{"compound": "TlUO3", "space_group": "Pm-3m, no. 221", "method": "r2SCAN", "volume per atom [Å3/atom]": 16.2}
{"compound": "LaInO", "space_group": "P4/nmm", "method": "r2SCAN, harmonic", "lowest Γ-point optical phonon frequency (r2SCAN, negative if imaginary) [cm⁻¹]": 43, "ω_max(Γ) (r2SCAN, no LO-TO splitting) [cm⁻¹]": 424, "lowest phonon frequency at cell-doubling wave vectors from r2SCAN (negative values denote imaginary modes) [cm⁻¹]": 12, "highest lattice vibrational frequency from the r2SCAN meta-GGA [cm⁻¹]": 511}